Computed values

CaOsO3 in I4/mcm was studied in LDA, where its mean density of states in a window of roughly ±0.2 eV centred on E_F equals 0.551 states/eV per atom.
Within optB88-vdW, ordered Ta0.5Nb0.5C in P4/mmm is found to have a mean density of states in a window of roughly ±0.2 eV centred on E_F of 0.345 states/eV per atom, a mean Fermi velocity ⟨v_F⟩ of 8.394 10⁵ m/s, a G_H of 200.4 GPa, an aggregate Young's modulus Y (VRH) of 495.0 GPa, a stiffness matrix element C11 of 562.0 GPa and a stiffness matrix element C12 of 226.6 GPa.
Within vdW-DF-C09, Zr6FeTe2 in P-62m (+3% biaxial strain in the (0001) plane) is found to have a mean density of states in a window of roughly ±0.2 eV centred on E_F of 0.733 states/eV per atom.
AuCo2BiO4 in C2/m was studied in PBEsol, where its mean density of states in a window of roughly ±0.2 eV centred on E_F equals 0.332 states/eV per atom.
Within PBEsol, orthorhombic NiSi in Pnma (ε_biax = +1.2% in the (001) plane) is found to have a mean density of states in a window of roughly ±0.2 eV centred on E_F of 0.245 states/eV per atom, an elastic strain energy of 3.004 meV per atom and a mean in-plane stress (negative in compression) of 3.523 GPa.
Co2AgCu2 in R-3m (under biaxial strain of +2.4% in the (0001) plane, other dimensions fixed) was studied in PBE, where its mean density of states in a window of roughly ±0.2 eV centred on E_F equals 0.615 states/eV per atom, its spin polarization near E_F equals -49.82 %, its maximum local spin moment equals 1.731 Bohr magnetons, its elastic strain energy equals 14.94 meV per atom and its mean in-plane stress (negative in compression) equals 7.392 GPa.
Within PBEsol, Ti2W5 in Fmmm is found to have a mean density of states in a window of roughly ±0.2 eV centred on E_F of 0.844 states/eV per atom.
Within r2SCAN, WMoGe2Si2 in Amm2 (+3% biaxial strain in the (001) plane) (remark: doubtful) is found to have a mean density of states in a window of roughly ±0.2 eV centred on E_F of 0.095 states/eV per atom.
Within PBEsol, KI3 in I4/mmm (using the RbI3 cell parameters) (remark: doubtful) is found to have a mean density of states in a window of roughly ±0.2 eV centred on E_F of 0.688 states/eV per atom.
Within WC, TaNbTiN3 in Amm2 (using the TaNbVN3 cell parameters) is found to have a mean density of states in a window of roughly ±0.2 eV centred on E_F of 0.480 states/eV per atom.
CrPt2CoO4 in C2/m was studied in PBEsol (remark: doubtful), where its mean density of states in a window of roughly ±0.2 eV centred on E_F equals 0.186 states/eV per atom and its spin polarization near E_F equals -5.92 %.
Within PBE, Ru2N in R-3m is found to have a mean density of states in a window of roughly ±0.2 eV centred on E_F of 1.010 states/eV per atom and a mean Fermi velocity ⟨v_F⟩ of 4.575 10⁵ m/s.